DFT results

- am-In2O3, O atom (bonded to 3 In; to 4 In without the defect; 2.39 Å from the defect) at an O vacancy (charge +2; the missing O was bonded to 4 In; nearest metals In at 2.1 Å, In at 2.1 Å, In at 2.6 Å, In at 3.0 Å and In at 3.5 Å): r2SCAN (remark: not checked against measurements; a learned potential made the glass; without the cell's charged background, about 0.2 eV higher per unit of positive charge; with the core hole its sign may differ) initial-state O 1s core-level shift (CLS) from the mean O binding energy in the defect-free film 0.20 eV, initial-state oxygen 1s core-electron binding energy minus that of the same atom without the defect 0.12 eV
- a-GaZnO (Ga:Zn = 1:1), O atom (bonded to 2 Ga and 2 Zn; 2.48 Å from the defect) at an O vacancy (charge 0; the missing O was bonded to 1 Ga and 2 Zn; nearest metals Ga at 1.5 Å, Zn at 1.8 Å, Zn at 2.1 Å, Ga at 2.8 Å and Ga at 3.3 Å): r2SCAN (remark: not checked against measurements; a learned potential made the glass; with the core hole its sign may differ) initial-state O 1s core-level shift (CLS) from the mean O binding energy in the defect-free film -0.07 eV, initial-state oxygen 1s core-electron binding energy minus that of the same atom without the defect 0.30 eV
- amorphous multicomponent oxide with In, Ga and Zn cations in a mole ratio of 2:1:1, O atom (bonded to 2 In and 2 Zn; 2.58 Å from the defect) at an O vacancy with one H 2.6 Å away (charge -1; as H on metal; the missing O was bonded to 1 In, 1 Ga and 2 Zn; the metals nearest to the vacant site are Ga at 1.6 Å, In at 1.7 Å, Zn at 2.2 Å, Zn at 2.3 Å and Zn at 3.6 Å): r2SCAN (remark: not checked against measurements; a learned potential made the glass; metals trap two of the electrons, and in HSE06 such forms are almost never as stable as charge +1; without the cell's charged background, about 0.2 eV higher per unit of positive charge; with the core hole its sign may differ) initial-state O 1s core-level shift (CLS) from the mean O binding energy in the defect-free film -0.15 eV, initial-state oxygen 1s core-electron binding energy minus that of the same atom without the defect -0.23 eV
- a-InZnO (In:Zn = 5:1), O atom (bonded to 4 In; 3.14 Å from the defect) at interstitial H (charge +1; as a hydroxyl; nearest metals Zn at 2.4 Å, In at 2.6 Å, Zn at 2.7 Å, In at 2.7 Å and In at 2.8 Å): r2SCAN (remark: not checked against measurements; a learned potential made the glass; without the cell's charged background, about 0.2 eV higher per unit of positive charge; with the core hole its sign may differ) initial-state O 1s core-level shift (CLS) from the mean O binding energy in the defect-free film 0.18 eV, initial-state oxygen 1s core-electron binding energy minus that of the same atom without the defect 0.12 eV
- amorphous In-Ga-Zn oxide (In:Ga:Zn = 2:1:3), O atom (bonded to 1 In, 1 Ga and 2 Zn; 3.02 Å from the defect) at interstitial H (charge -1; as H on metal; nearest metals Zn at 1.7 Å, Zn at 1.9 Å, Zn at 2.5 Å, Zn at 2.8 Å and Zn at 3.1 Å): r2SCAN (remark: not checked against measurements; a learned potential made the glass; usually not the lowest form at this charge; includes a lasting rearrangement of the glass; without the cell's charged background, about 0.2 eV higher per unit of positive charge; with the core hole its sign may differ) initial-state O 1s core-level shift (CLS) from the mean O binding energy in the defect-free film 0.09 eV, initial-state oxygen 1s core-electron binding energy minus that of the same atom without the defect -0.04 eV
- amorphous multicomponent oxide with In, Ga and Zn cations in a mole ratio of 1:3:2, O atom (bonded to 2 Ga and 1 Zn; 3.95 Å from the defect) at interstitial H (charge +1; as a hydroxyl; nearest metals Zn at 2.3 Å, Ga at 2.3 Å, Zn at 2.8 Å, Ga at 2.9 Å and Ga at 3.0 Å): r2SCAN (remark: not checked against measurements; a learned potential made the glass; includes a lasting rearrangement of the glass; without the cell's charged background, about 0.2 eV higher per unit of positive charge; with the core hole its sign may differ) initial-state O 1s core-level shift (CLS) from the mean O binding energy in the defect-free film 0.05 eV, initial-state oxygen 1s core-electron binding energy minus that of the same atom without the defect 0.03 eV
- amorphous multicomponent oxide with In, Ga and Zn cations in a mole ratio of 1:2:1, O atom (neighbours Ga at 1.95 Å (which has 4 O), Ga at 1.95 Å (4 O), In at 2.25 Å (5 O), Zn at 2.32 Å (4 O); 1.58 Å from the defect) at an O vacancy (charge +2; the missing O was bonded to 1 In, 1 Ga and 1 Zn; nearest metals Ga at 1.9 Å, Zn at 2.1 Å, In at 3.0 Å, In at 3.1 Å and In at 3.4 Å): r2SCAN (remark: not checked against measurements; a learned potential made the glass; the structure isn't a minimum in HSE06; includes a lasting rearrangement of the glass; without the cell's charged background, about 0.2 eV higher per unit of positive charge; with the core hole its sign may differ) initial-state O 1s core-level shift (CLS) from the mean O binding energy in the defect-free film 1.28 eV, initial-state oxygen 1s core-electron binding energy minus that of the same atom without the defect 1.25 eV
- amorphous Ga-Zn oxide (Ga:Zn = 1:2), O atom (neighbours Ga at 1.91 Å (which has 4 O), Zn at 1.97 Å (4 O), Zn at 2.09 Å (4 O), Zn at 2.21 Å (4 O)), defect-free, quenched sample 5: r2SCAN (remark: not checked against measurements; a learned potential made the glass) initial-state O 1s core-level shift (CLS) from the mean O binding energy in the defect-free film 0.06 eV
- amorphous multicomponent oxide with In, Ga and Zn cations in a mole ratio of 1:1:2, O atom (bonded to 3 In and 1 Zn; 3.52 Å from the defect) at an O vacancy holding two H (charge +2; as one H on metal and a hydroxyl; the missing O was bonded to 1 In, 1 Ga and 2 Zn; nearest metals Zn at 2.0 Å, Zn at 2.0 Å, In at 2.2 Å, Ga at 2.4 Å and Zn at 3.4 Å): r2SCAN (remark: not checked against measurements; a learned potential made the glass; without the cell's charged background, about 0.2 eV higher per unit of positive charge; with the core hole its sign may differ) initial-state O 1s core-level shift (CLS) from the mean O binding energy in the defect-free film 0.59 eV, initial-state oxygen 1s core-electron binding energy minus that of the same atom without the defect 0.26 eV
- amorphous In-Ga oxide (In:Ga = 2:1), O atom (bonded to 1 In and 2 Ga; 2.71 Å from the defect) at an O vacancy holding one H (charge +1; as H on metal; the missing O was bonded to 1 In and 2 Ga; nearest metals In at 1.6 Å, Ga at 1.9 Å, Ga at 3.2 Å, In at 3.2 Å and Ga at 3.3 Å): r2SCAN (remark: not checked against measurements; a learned potential made the glass; includes a lasting rearrangement of the glass; without the cell's charged background, about 0.2 eV higher per unit of positive charge; with the core hole its sign may differ) initial-state O 1s core-level shift (CLS) from the mean O binding energy in the defect-free film -0.23 eV, initial-state oxygen 1s core-electron binding energy minus that of the same atom without the defect -0.49 eV
- a-InGaO (In:Ga = 1:1), O atom (bonded to 4 In; 2.73 Å from the defect) at an O vacancy with one H 2.5 Å away (charge -1; as H on metal; the missing O was bonded to 3 In; the metals nearest to the vacant site are In at 1.6 Å, In at 1.9 Å, In at 2.2 Å, Ga at 3.2 Å and In at 3.5 Å): r2SCAN (remark: not checked against measurements; a learned potential made the glass; metals trap two of the electrons, and in HSE06 such forms are almost never as stable as charge +1; without the cell's charged background, about 0.2 eV higher per unit of positive charge; with the core hole its sign may differ) initial-state O 1s core-level shift (CLS) from the mean O binding energy in the defect-free film -0.27 eV, initial-state oxygen 1s core-electron binding energy minus that of the same atom without the defect -0.20 eV
- amorphous multicomponent oxide with In, Ga and Zn cations in a mole ratio of 2:3:1, O atom (bonded to 1 In and 2 Ga; to 2 In and 2 Ga without the defect; 3.76 Å from the defect) at an O vacancy (charge +2; the missing O was bonded to 1 In and 2 Ga; nearest metals In at 2.0 Å, Ga at 2.3 Å, Ga at 2.5 Å, Ga at 3.5 Å and Ga at 3.7 Å): r2SCAN (remark: not checked against measurements; a learned potential made the glass; includes a lasting rearrangement of the glass; without the cell's charged background, about 0.2 eV higher per unit of positive charge; with the core hole its sign may differ) initial-state O 1s core-level shift (CLS) from the mean O binding energy in the defect-free film 0.32 eV, initial-state oxygen 1s core-electron binding energy minus that of the same atom without the defect -0.12 eV
- a-InZnO (In:Zn = 2:1), O atom (bonded to 3 In and 1 Zn; 2.76 Å from the defect) at interstitial H (charge -1; as H on metal; nearest metals Zn at 1.8 Å, In at 1.9 Å, Zn at 2.3 Å, Zn at 2.9 Å and In at 3.5 Å): r2SCAN (remark: not checked against measurements; a learned potential made the glass; usually not the lowest form at this charge; without the cell's charged background, about 0.2 eV higher per unit of positive charge; with the core hole its sign may differ) initial-state O 1s core-level shift (CLS) from the mean O binding energy in the defect-free film -0.06 eV, initial-state oxygen 1s core-electron binding energy minus that of the same atom without the defect -0.05 eV
- amorphous In-Ga-Zn oxide (In:Ga:Zn = 1:4:1), O atom (of a hydroxyl; neighbours Ga at 1.94 Å (which has 5 O), Ga at 1.95 Å (5 O); H at 0.969 Å; 0.97 Å from the defect) at interstitial H (charge +1; as a hydroxyl; nearest metals Ga at 2.5 Å, Ga at 2.6 Å, Ga at 2.6 Å, Ga at 3.1 Å and Ga at 3.2 Å): r2SCAN (remark: not checked against measurements; a learned potential made the glass; without the cell's charged background, about 0.2 eV higher per unit of positive charge; with the core hole its sign may differ) initial-state O 1s core-level shift (CLS) from the mean O binding energy in the defect-free film 0.29 eV, initial-state oxygen 1s core-electron binding energy minus that of the same atom without the defect 0.68 eV
- amorphous multicomponent oxide with In, Ga and Zn cations in a mole ratio of 10:1:1, O atom (bonded to 3 In and 1 Zn; 3.68 Å from the defect) at interstitial H (charge +1; as a hydroxyl; nearest metals In at 2.8 Å, Zn at 2.8 Å, In at 2.9 Å, Ga at 3.4 Å and In at 3.7 Å): r2SCAN (remark: not checked against measurements; a learned potential made the glass; includes a lasting rearrangement of the glass; without the cell's charged background, about 0.2 eV higher per unit of positive charge; with the core hole its sign may differ) initial-state O 1s core-level shift (CLS) from the mean O binding energy in the defect-free film 0.63 eV, initial-state oxygen 1s core-electron binding energy minus that of the same atom without the defect -0.15 eV
- a-GaZnO (Ga:Zn = 5:1), O atom (bonded to 3 Ga; 3.43 Å from the defect) at interstitial H (charge +1; as a hydroxyl; nearest metals Ga at 2.4 Å, Ga at 2.4 Å, Ga at 2.8 Å, Zn at 2.9 Å and Ga at 3.0 Å): r2SCAN (remark: not checked against measurements; a learned potential made the glass; without the cell's charged background, about 0.2 eV higher per unit of positive charge; with the core hole its sign may differ) initial-state O 1s core-level shift (CLS) from the mean O binding energy in the defect-free film 0.14 eV, initial-state oxygen 1s core-electron binding energy minus that of the same atom without the defect 0.05 eV
- a-InGaO (In:Ga = 3:1), O atom (bonded to 4 In; to 3 In and 1 Ga without the defect; 3.02 Å from the defect) at an O vacancy (charge 0; the missing O was bonded to 3 In and 1 Ga; nearest metals In at 1.5 Å, In at 2.4 Å, Ga at 2.5 Å, In at 2.6 Å and In at 2.8 Å): r2SCAN (remark: not checked against measurements; a learned potential made the glass; it may ionize in a larger cell; includes a lasting rearrangement of the glass; with the core hole its sign may differ) initial-state O 1s core-level shift (CLS) from the mean O binding energy in the defect-free film -0.14 eV, initial-state oxygen 1s core-electron binding energy minus that of the same atom without the defect -0.55 eV
- amorphous multicomponent oxide with In, Ga and Zn cations in a mole ratio of 1:3:6, O atom (neighbours Ga at 1.82 Å (which has 4 O), Ga at 1.90 Å (3 O), Zn at 1.97 Å (4 O); 2.62 Å from the defect) at an O vacancy holding one H (charge +1; as H on metal; the missing O was bonded to 1 Ga and 2 Zn; nearest metals Zn at 1.8 Å, Ga at 1.8 Å, Ga at 2.8 Å, Zn at 2.9 Å and Zn at 3.4 Å): r2SCAN (remark: not checked against measurements; a learned potential made the glass; without the cell's charged background, about 0.2 eV higher per unit of positive charge; with the core hole its sign may differ) initial-state O 1s core-level shift (CLS) from the mean O binding energy in the defect-free film -0.18 eV, initial-state oxygen 1s core-electron binding energy minus that of the same atom without the defect 0.21 eV
- amorphous In-Zn oxide (In:Zn = 1:5), O atom (bonded to 1 In and 3 Zn; 3.76 Å from the defect) at an O vacancy (charge 0; the missing O was bonded to 1 In and 3 Zn; nearest metals Zn at 1.7 Å, Zn at 1.9 Å, Zn at 2.0 Å, In at 2.6 Å and Zn at 3.1 Å): r2SCAN (remark: not checked against measurements; a learned potential made the glass; it may ionize in a larger cell; with the core hole its sign may differ) initial-state O 1s core-level shift (CLS) from the mean O binding energy in the defect-free film -0.43 eV, initial-state oxygen 1s core-electron binding energy minus that of the same atom without the defect -0.12 eV
- amorphous In-Zn oxide (In:Zn = 1:2), O atom (bonded to 4 Zn; 3.54 Å from the defect) at an O vacancy (charge +2; the missing O was bonded to 3 Zn; nearest metals Zn at 2.1 Å, Zn at 2.2 Å, Zn at 2.8 Å, Zn at 2.8 Å and Zn at 3.2 Å): r2SCAN (remark: not checked against measurements; a learned potential made the glass; without the cell's charged background, about 0.2 eV higher per unit of positive charge; with the core hole its sign may differ) initial-state O 1s core-level shift (CLS) from the mean O binding energy in the defect-free film -0.35 eV, initial-state oxygen 1s core-electron binding energy minus that of the same atom without the defect -0.25 eV
- amorphous multicomponent oxide with In, Ga and Zn cations in a mole ratio of 4:1:1, O atom (bonded to 1 In and 2 Zn; 3.40 Å from the defect) at an O vacancy (charge 0; the missing O was bonded to 2 In and 1 Ga; nearest metals In at 1.3 Å, In at 1.9 Å, Ga at 2.6 Å, Zn at 3.1 Å and In at 3.9 Å): r2SCAN (remark: not checked against measurements; a learned potential made the glass; with the core hole its sign may differ) initial-state O 1s core-level shift (CLS) from the mean O binding energy in the defect-free film -0.68 eV, initial-state oxygen 1s core-electron binding energy minus that of the same atom without the defect 0.11 eV
- am-Ga2O3, O atom (bonded to 3 Ga; 2.48 Å from the defect) at interstitial H (charge -1; as H on metal; nearest metals Ga at 1.5 Å, Ga at 2.5 Å, Ga at 2.8 Å, Ga at 3.0 Å and Ga at 3.2 Å): r2SCAN (remark: not checked against measurements; a learned potential made the glass; usually not the lowest form at this charge; includes a lasting rearrangement of the glass; without the cell's charged background, about 0.2 eV higher per unit of positive charge; with the core hole its sign may differ) initial-state O 1s core-level shift (CLS) from the mean O binding energy in the defect-free film 0.80 eV, initial-state oxygen 1s core-electron binding energy minus that of the same atom without the defect 0.34 eV
- amorphous multicomponent oxide with In, Ga and Zn cations in a mole ratio of 4:2:3, O atom (bonded to 1 In and 2 Ga; 2.92 Å from the defect) at an O vacancy holding one H (charge -1; as H on metal; the missing O was bonded to 2 In and 2 Zn; nearest metals In at 1.7 Å, In at 2.1 Å, Zn at 2.3 Å, Zn at 2.3 Å and In at 3.2 Å): r2SCAN (remark: not checked against measurements; a learned potential made the glass; metals trap two of the electrons, and in HSE06 such forms are almost never as stable as charge +1; without the cell's charged background, about 0.2 eV higher per unit of positive charge; with the core hole its sign may differ) initial-state O 1s core-level shift (CLS) from the mean O binding energy in the defect-free film 0.04 eV, initial-state oxygen 1s core-electron binding energy minus that of the same atom without the defect -0.33 eV
- a-InZnO (In:Zn = 1:3), O atom (bonded to 1 In and 3 Zn; 3.08 Å from the defect) at an O vacancy holding one H (charge +1; as H on metal; the missing O was bonded to 1 In and 3 Zn; nearest metals Zn at 2.0 Å, Zn at 2.1 Å, In at 2.4 Å, Zn at 2.8 Å and Zn at 3.4 Å): r2SCAN (remark: not checked against measurements; a learned potential made the glass; without the cell's charged background, about 0.2 eV higher per unit of positive charge; with the core hole its sign may differ) initial-state O 1s core-level shift (CLS) from the mean O binding energy in the defect-free film 0.03 eV, initial-state oxygen 1s core-electron binding energy minus that of the same atom without the defect 0.24 eV
- a-InGaO (In:Ga = 1:2), O atom (bonded to 2 In and 1 Ga; 2.63 Å from the defect) at an O vacancy (charge 0; the missing O was bonded to 1 In and 2 Ga; nearest metals Ga at 1.6 Å, In at 1.7 Å, Ga at 1.9 Å, Ga at 3.0 Å and Ga at 3.4 Å): r2SCAN (remark: not checked against measurements; a learned potential made the glass; with the core hole its sign may differ) initial-state O 1s core-level shift (CLS) from the mean O binding energy in the defect-free film -0.33 eV, initial-state oxygen 1s core-electron binding energy minus that of the same atom without the defect 0.09 eV
- amorphous multicomponent oxide with In, Ga and Zn cations in a mole ratio of 3:2:1, O atom (bonded to 2 In, 1 Ga and 1 Zn; 2.96 Å from the defect) at interstitial H (charge -1; as H on metal; nearest metals Ga at 1.6 Å, Ga at 2.9 Å, In at 3.0 Å, Zn at 3.5 Å and Ga at 3.5 Å): r2SCAN (remark: not checked against measurements; a learned potential made the glass; usually not the lowest form at this charge; without the cell's charged background, about 0.2 eV higher per unit of positive charge; with the core hole its sign may differ) initial-state O 1s core-level shift (CLS) from the mean O binding energy in the defect-free film 0.28 eV, initial-state oxygen 1s core-electron binding energy minus that of the same atom without the defect 0.15 eV
- amorphous In-Ga oxide (In:Ga = 1:5), O atom (bonded to 2 In and 2 Ga; 3.15 Å from the defect) at an O vacancy (charge +2; the missing O was bonded to 3 Ga; nearest metals Ga at 1.7 Å, Ga at 2.1 Å, Ga at 2.2 Å, Ga at 2.5 Å and Ga at 3.3 Å): r2SCAN (remark: not checked against measurements; a learned potential made the glass; without the cell's charged background, about 0.2 eV higher per unit of positive charge; with the core hole its sign may differ) initial-state O 1s core-level shift (CLS) from the mean O binding energy in the defect-free film 0.09 eV, initial-state oxygen 1s core-electron binding energy minus that of the same atom without the defect 0.01 eV
- a-InZnO (In:Zn = 1:1), O atom (bonded to 2 In and 2 Zn; to 2 In and 3 Zn without the defect; 3.85 Å from the defect) at interstitial H (charge -1; as H on metal; nearest metals In at 1.8 Å, Zn at 2.6 Å, In at 3.1 Å, Zn at 3.1 Å and Zn at 3.1 Å): r2SCAN (remark: not checked against measurements; a learned potential made the glass; usually not the lowest form at this charge; without the cell's charged background, about 0.2 eV higher per unit of positive charge; with the core hole its sign may differ) initial-state O 1s core-level shift (CLS) from the mean O binding energy in the defect-free film 0.05 eV, initial-state oxygen 1s core-electron binding energy minus that of the same atom without the defect 0.01 eV
- amorphous multicomponent oxide with In, Ga and Zn cations in a mole ratio of 5:1:6, O atom (neighbours Zn at 1.91 Å (which has 4 O), Zn at 1.97 Å (5 O), Zn at 2.05 Å (5 O), In at 2.06 Å (5 O)), defect-free, quenched sample 5: r2SCAN (remark: not checked against measurements; a learned potential made the glass) initial-state O 1s core-level shift (CLS) from the mean O binding energy in the defect-free film 0.05 eV
- low-density a-InGaZnO4 model with ρ = 5.53 g·cm⁻³, O atom (bonded to 1 In, 1 Ga and 1 Zn; 2.85 Å from the defect) at an O vacancy with one H 2.6 Å away (charge -1; as H on metal; the missing O was bonded to 2 In and 1 Zn; the metals nearest to the vacant site are In at 1.5 Å, In at 1.9 Å, Zn at 3.3 Å, Zn at 3.4 Å and Zn at 3.5 Å): r2SCAN (remark: not checked against measurements; a learned potential made the glass; the structure isn't a minimum in HSE06; metals trap two of the electrons, and in HSE06 such forms are almost never as stable as charge +1; without the cell's charged background, about 0.2 eV higher per unit of positive charge; with the core hole its sign may differ) initial-state O 1s core-level shift (CLS) from the mean O binding energy in the defect-free film 0.16 eV, initial-state oxygen 1s core-electron binding energy minus that of the same atom without the defect 0.42 eV
- amorphous multicomponent oxide with In, Ga and Zn cations in a mole ratio of 3:1:2, O atom (bonded to 1 In and 3 Zn; 3.23 Å from the defect) at an O vacancy with one H 4.0 Å away (charge -1; as H on metal; the missing O was bonded to 2 In and 2 Zn; the metals nearest to the vacant site are In at 1.3 Å, In at 1.7 Å, In at 2.8 Å, Zn at 3.8 Å and Ga at 3.8 Å): r2SCAN (remark: not checked against measurements; a learned potential made the glass; metals trap two of the electrons, and in HSE06 such forms are almost never as stable as charge +1; without the cell's charged background, about 0.2 eV higher per unit of positive charge; with the core hole its sign may differ) initial-state O 1s core-level shift (CLS) from the mean O binding energy in the defect-free film 0.10 eV, initial-state oxygen 1s core-electron binding energy minus that of the same atom without the defect -0.04 eV
- amorphous In-Ga-Zn oxide (In:Ga:Zn = 1:1:4), O atom (bonded to 1 In and 3 Zn; 2.79 Å from the defect) at interstitial H (charge -1; as H on metal; nearest metals Zn at 1.7 Å, In at 2.0 Å, Zn at 2.8 Å, In at 3.3 Å and Zn at 3.4 Å): r2SCAN (remark: not checked against measurements; a learned potential made the glass; usually not the lowest form at this charge; without the cell's charged background, about 0.2 eV higher per unit of positive charge; with the core hole its sign may differ) initial-state O 1s core-level shift (CLS) from the mean O binding energy in the defect-free film -0.32 eV, initial-state oxygen 1s core-electron binding energy minus that of the same atom without the defect -0.25 eV